Computed values

| crystal | space group | system | expt. | method | remark | result |
|---|---|---|---|---|---|---|
| 1T-TaS2 | P-3m1 | -2.25% uniaxial strain along [11-20], other dimensions held | - | rev-vdW-DF2 | - | calculated band gap 0.00 eV |
| tetragonal Pd12V2TiTa | I4/mmm, tetragonal | - | - | r2SCAN | - | net moment 0.23 μB/atom |
| monoclinic Ni2CoFeB4 | Pm, monoclinic | +3% uniaxial strain along [100] | - | SCAN | - | density of states within about 0.2 eV of the Fermi level 0.423 states/eV per atom |
| Ni3Zn2PtCu9 | Cm | - | - | PBEsol | - | energy of formation -0.08 eV/atom |
| Ti2Sn | P63/mmc | -1.5% uniaxial strain along [11-20] | - | PBEsol | - | density of states within about 0.2 eV of the Fermi level 0.611 states/eV per atom; energy relative to the unstrained cell 2.065 meV/atom; uniaxial stress, positive in tension -2.478 GPa |
| tetragonal AlAgMg2Te4 | I-42m, tetragonal | -1.5% biaxial strain in the (100) plane | - | r2SCAN+rVV10 | - | calculated smallest direct gap 2.306 eV |
| triclinic Ga4AlNP4 | P1, triclinic | -2.4% biaxial strain in the (001) plane | - | r2SCAN | - | hole mass (harmonic mean over directions) 0.368 m_e; energy relative to the unstrained cell 13.46 meV/atom; mean in-plane stress, positive in tension -5.063 GPa |
| trigonal ordered Ga0.75Al0.25P0.25As0.75 | P3m1, trigonal | +2% biaxial strain in the (10-10) plane | - | PBEsol+SOC | - | mean electron mass 0.05 m_e |
| Ba5Sn | P4/mmm | - | - | r2SCAN | - | volume 57.0 Å³/atom |
| Ag2Cu2O3 | I41/amd | at 9 GPa | Ag2Cu2O3 (I41/amd): optical gap = 2.2 eV (direct, RF sputtered film) | MS1 | - | calculated band gap 0.00 eV |
| rhombohedral Be2Cd3Se4Te | R3m, rhombohedral | - | - | r2SCAN | - | hole mass (harmonic mean over directions) 0.366 m_e; shear modulus (Hill average) 18.27 GPa; Young's modulus (Hill average) 49.20 GPa; elastic constant C11 71.38 GPa; elastic constant C12 38.54 GPa |
| rhombohedral ordered ScLiTe1.75Se0.25 | R3m, rhombohedral | - | - | GW (G₀W₀@r2SCAN) | - | calculated smallest direct gap 1.736 eV |
| trigonal Cu3Nb2Ti2 | P3m1, trigonal | - | - | HSE06 | - | energy of formation 0.04 eV/atom |
| tetragonal K2RbP | P4/mmm, tetragonal | P4/mmm order with 67% unlike pairs | - | r2SCAN+SOC | doubtful: it includes the strain energy of another functional's geometry | energy relative to the Fm-3m order 249.0 meV/atom |
| MgHf2Ni4Al | P-3m1 | - | - | PBEsol | - | density of states within about 0.2 eV of the Fermi level 0.634 states/eV per atom |
| monoclinic C4HClN2S2 | P2_1/c, monoclinic | at 1.5 GPa | - | r2SCAN+D3(BJ) | without LO-TO splitting | top optical phonon 3172 cm-1 |
| trigonal SnAl2MgO6 | P-3m1, trigonal | - | - | SCAN+rVV10 | - | onset of strong absorption (10 per μm) 5.323 eV; reflectance at 589 nm 8.797 %; refractive index at 589 nm 1.836; extinction coefficient at 589 nm 0.097; refractive index at 193 nm 1.978; extinction coefficient at 193 nm 0.308 |
| orthorhombic PtCe | Cmcm, orthorhombic | +3.6% uniaxial strain along [100] | - | r2SCAN | - | net moment 0.43 μB/atom |
| cubic SnCuAu2 | Fm-3m, cubic | at 4 GPa | - | r2SCAN | - | density of states within about 0.2 eV of the Fermi level 0.256 states/eV per atom; mean Fermi velocity 9.995 10⁵ m/s |
| monoclinic Pb3GeO8 | P2, monoclinic | -1.5% biaxial strain in the (001) plane | - | r2SCAN | - | volume 12.4 Å³/atom |
| orthorhombic Ni3CoHf4Si4 | Pmm2, orthorhombic | - | - | r2SCAN+rVV10 | - | volume 16.1 Å³/atom |
| B2 zinc(II) oxide | - | - | ZnO (P63mc): band gap = 3.3 eV (298 K) | SCAN+rVV10 | - | calculated band gap 0.00 eV |
| hexagonal V2CSb | P6_3/mmc, hexagonal | +4.5% biaxial strain in the (0001) plane | - | v2-sregTM | - | density of states within about 0.2 eV of the Fermi level 0.926 states/eV per atom |
| cubic FeLiNa2H6 | Fm-3m, cubic | - | - | PET-OMat-S (machine-learned potential) | - | energy of formation -0.19 eV/atom |